First-principles data

hydroxylated bixbyite In2O3(111), with 3.4 bridging OH per nm², reaction O-H* + SnMe4 → O-SnMe3* + CH4 (first ligand exchange), 1.78 nm² cell by r2SCAN+rVV10 (remark: this method missed its lab check on barriers) => activation barrier (from the adsorbed state) 0.98 eV, transition-state energy (relative to the separated reactants) 0.24 eV, reverse barrier (from the adsorbed products) 1.28 eV, overall barrier (largest rise from any state to a later one, desorption included) 0.98 eV
amorphous HfO2 surface bearing 6.7 OH groups per nm², reaction [C6H5S]* + HfCl4 → Cl* + [C6H5S]HfCl3 at a full inhibitor layer of benzenethiol (bound by PhSH + OH* → C6H5S* + H2O; 4.2 per nm²), less one molecule per cell,, at a gas pressure of 10 Pa, in a 1.19 nm² simulation cell by transition-state theory on r2SCAN+rVV10 (remark: not checked against measurements; from a constrained structure, not a true saddle; in the adsorbed product the ligand only bridges to the surface; one patch of a glass that a learned potential made; the products lie above the transition state; with estimated vibrations) => log10 of the reverse rate constant in s⁻¹ (250 °C) 10.6
amorphous InGaZnO4 cooled from the melt at 270 K/ps, In atom (bonded to 5 O; 3.97 Å from the defect) at an O vacancy (charge 0; the missing O was bonded to 1 In, 1 Ga and 2 Zn; nearest metals Ga at 1.7 Å, In at 1.8 Å, Zn at 2.5 Å, Zn at 2.6 Å and Ga at 3.4 Å) by r2SCAN meta-GGA (remark: not checked against measurements; a learned potential made the glass; with the core hole its sign may differ) => initial-state In 1s binding-energy shift (relative to its element's mean in the defect-free film) 0.33 eV, initial-state In 1s binding-energy shift (relative to the same atom without the defect) 0.08 eV
SiCl4 adsorbed on bare Ir(111), coverage 0.98 per nm², reacted: split into SiCl3 (on Ir) and Cl (on Ir), 1 Si-Cl bond opened by r2SCAN+rVV10 (remark: this method missed its lab check; other products may be lower) => reactive adsorption energy from the gas (negative if exothermic) -2.10 eV
the reaction CH3C(CH)NCCHN* → CH3C(C)NCCHN* + H* on Al/Co-terminated CoAl(110) by harmonic transition-state theory on rev-vdW-DF2 (remark: this method missed its lab check on barriers) => log10 of the forward rate constant in s⁻¹ (200 °C) 11.8, log10 of the forward rate constant in s⁻¹ (300 °C) 12.3, log10 of the forward rate constant in s⁻¹ (400 °C) 12.6, log10 of the backward rate constant in s⁻¹ (300 °C, per site at unit coverages) 7.5
wet-chemical oxidation by aqueous HO2⁻ of the Si-H bond in SiF3-H, reactants plus 3 explicit H2O, etchant conc. 1 M, multistep oxidative route by PBE0-D3(BJ)/SMD//B3LYP-D4 (remark: this method missed its lab check; no saddle was found, so a constrained structure stands in for it; in ωB97M-V/SMD it lies below a neighboring minimum, so is no barrier from that side) => Gibbs energy of the first transition state relative to the separated reactants (Si-O forms, 25 °C) 17.9 kJ/mol
LaNiBN [P4/nmm, tetragonal], crystal structure from r2SCAN by GGA-PBEsol => product ρλ of resistivity and mean free path (constant mean free path, along a) 10.1 ×10⁻¹⁶ Ω m², product ρλ of resistivity and mean free path (constant mean free path, along c) 19.6 ×10⁻¹⁶ Ω m², product ρλ of resistivity and mean free path (constant mean free path, from the conductivity's mean over directions) 12.1 ×10⁻¹⁶ Ω m²
NiBi3 [Pnma], r2SCAN structure, axes b < a < c by HSE06 hybrid DFT (remark: without dispersion, so weakly bound layers or chains may lie too far apart) => ballistic conductance per area (across the (001) plane) 0.263 ×10¹⁵ S/m², ballistic conductance per area (across the (100) plane) 0.230 ×10¹⁵ S/m², ballistic conductance per area (across the (010) plane) 0.456 ×10¹⁵ S/m², ballistic conductance per area (across the (110) plane) 0.430 ×10¹⁵ S/m², ballistic conductance per area (across the (101) plane) 0.245 ×10¹⁵ S/m², ballistic conductance per area (across the (011) plane) 0.438 ×10¹⁵ S/m²
monoclinic (P21/c) ZrO2 with Gd on 12.5% of the cation sites and Ta on 12.5% of the cation sites, stress-free, one quasi-random Zr24Gd4Ta4O64 cell by r2SCAN+rVV10 (remark: not checked against measurements) => shortest edge of the pseudocubic cell 5.138 Å, middle edge of the pseudocubic cell 5.265 Å, longest edge of the pseudocubic cell 5.281 Å
reaction HiPr-amd* → iPr-amd* + H* on Co/Si-terminated CoSi(100), HiPr-amd: N,N'-diisopropylacetamidine, iPr-amd: N,N'-diisopropylacetamidinate by r2SCAN+rVV10//rev-vdW-DF2 (remark: the same calculation in rev-vdW-DF2 missed its lab check; the slab's lower magnetic state isn't used) => activation barrier from the adsorbed reactant 0.74 eV, energy of the transition state relative to the gas-phase reactant -1.53 eV
the aqueous cleavage of the Si-Si bond of SiF3-Si(SiH3)3 (a cluster model of silicon) by OH⁻, 3 further explicit waters, etchant at 1 mol/L, associative path by LC-ωPBE-D3(BJ)/SMD//B3LYP-D4 (remark: this method missed its lab check) => Gibbs energy of the product complex relative to the separated reactants (25 °C) -156.0 kJ/mol
W(110) (clean surface), HfCl4 adsorbed on a full inhibitor layer of butanoic acid (bound by nPrCOOH → C4H7O* + O* + ½ H2; 4.0 per nm²), slab cell with a surface area of 1.48 nm² by optB88-vdW//r2SCAN+rVV10 (remark: not checked against measurements) => molecular adsorption energy (negative if bound) -1.14 eV
(0001) face of ruthenium with 25% of its hcp hollows filled by oxygen in a 2×2 superstructure, surface Ru atom (bonded to O and 9 Ru, and to C of the adsorbate; 1.1 Å below the adsorbate-free surface's top heavy atom) beside intact adsorbed butanal, adsorption density 0.99 nm⁻² by r2SCAN on r2SCAN+rVV10 geometries => Bader charge of Ru (ground state) 0.31 e, Bader charge of Ru (with the core hole, counting its charge) -0.03 e
6-atom Zn cluster on the bare α-Al2O3(0001) surface, adsorption only, no surface reaction by GGA-PBEsol (remark: the same calculation in r2SCAN+rVV10 missed its lab check; the flat form isn't level) => energy of the heaped or upright form less the flat-lying form 0.77 eV
TaCl5 on the (101) face of low-cristobalite SiO2 bearing 4.9 single silanol groups per nm², molecular adsorption, coverage 0.61 nm⁻² by RPBE-D3//r2SCAN+rVV10 (remark: the same calculation in r2SCAN+rVV10 missed its lab check) => adsorption energy (negative if bound) -0.84 eV
β-Si3N4(0001) with surface densities of 6.0 nm⁻² for NH2 and 6.0 nm⁻² for NH, band of the rock of CH3 bonded to Si (mixed with the antisymmetric Si-C stretch of CH3 bonded to Si; the 2nd highest in wavenumber of 3 such; 2 modes per cell) at the reacting site after the step N-H* + SiMe3Cl → N-SiMe3* + HCl, A_cell = 1.5 nm² by r2SCAN+rVV10 (remark: such values missed their lab check in r2SCAN+rVV10; the product may have lower forms) => harmonic wavenumber (intensity-weighted mean) 770 cm-1, harmonic wavenumber with D in place of H 630 cm-1
CrB4 (chromium tetraboride) [Immm, orthorhombic], r2SCAN-optimized geometry with lattice parameters a < b < c by LAK + Boltzmann transport with a constant mean free path (remark: not checked against measurements; the lattice has imaginary phonons at 295 K in one or more functionals) => transverse orbital magnetoresistance Δρ/ρ (averaged over three axes, with field times mean free path at 100 T nm) 1.8 %, transverse orbital magnetoresistance Δρ/ρ (averaged over three axes, with field times mean free path at 1000 T nm) 58 %, longitudinal orbital magnetoresistance Δρ/ρ (averaged over three axes, with field times mean free path at 100 T nm) 1.1 %, longitudinal orbital magnetoresistance Δρ/ρ (averaged over three axes, with field times mean free path at 1000 T nm) 21 %
amorphous Ga-Zn oxide (Ga:Zn = 1:5), Zn atom (bonded to 4 O; 2.60 Å from the defect) at interstitial H (charge +1; as a hydroxyl; nearest metals Zn at 2.4 Å, Zn at 2.6 Å, Zn at 2.6 Å, Zn at 3.0 Å and Ga at 3.0 Å) by HSE06 on r2SCAN geometries (remark: such values missed their lab check; a learned potential made the glass) => quadrupole coupling C_Q of ⁶⁷Zn -24.9 MHz
LaAl4 [I4/mmm, tetragonal], crystal structure from r2SCAN by LAK + Boltzmann transport with a constant mean free path (remark: the same calculation in r2SCAN missed its lab check) => ordinary weak-field Hall coefficient at 295 K (negative if electron-like) (field along a) 2.13 ×10⁻¹⁰ m³/C, ordinary weak-field Hall coefficient at 295 K (negative if electron-like) (field along c) 4.52 ×10⁻¹⁰ m³/C, ordinary weak-field Hall coefficient at 295 K (negative if electron-like) (averaged over directions) 2.93 ×10⁻¹⁰ m³/C
MgCl2(10-14), reaction Mg* + 2 Cl* + 2 NMe3(g) → Mg vacancy + MgCl2(NMe3)2(g) at a top Mg atom (originally bonded to 5 Cl), 1.56 nm² cell by rev-vdW-DF2//r2SCAN+rVV10 (remark: not checked against measurements) => overall reaction energy per atom removed 0.65 eV
surface step Mo(OH)Cl4* + H* ⟶ MoCl4* + H2O* on tetragonal MoSi2(112) terminated by Si by optB88-vdW//rev-vdW-DF2 (remark: this method puts whole depositions too far uphill) => reaction energy (each species adsorbed separately) 1.20 eV
gaseous MoOF, name: fluorooxomolybdenum by binary-encounter-Bethe (BEB) theory on Hartree-Fock orbitals with an ωB97M-V threshold (remark: not checked against measurements; Hartree-Fock's electronic state may differ from DFT's) => total electron-impact ionization cross section at 70 eV 6.30 Å², total electron-impact ionization cross section at 100 eV 6.47 Å², total electron-impact ionization cross section at 200 eV 5.62 Å², total electron-impact ionization cross section at 500 eV 3.56 Å², total electron-impact ionization cross section at 1000 eV 2.23 Å²
InP (indium monophosphide), point defect Ru(In) by DD-RSH-CAM => emission width at 300 K (hole capture at charge 0) 0.27 eV
gas-phase RhCl(CO)2 + SiH4 → RhH(SiH3)Cl(CO)2 oxidative addition transition state, elementary reaction 2 of 2 in the spin-singlet route by ωB97X-D3(BJ) => magnitude of the imaginary frequency 124 cm-1, total Hirshfeld charge on the first reactant's atoms 0.05 e